Computed values

formula & space group & method & theoretical lowest direct bandgap [eV] \\
\hline
NaAg4Br5 & I4/mmm & r2SCAN+D3(BJ)-ATM & 2.807 \\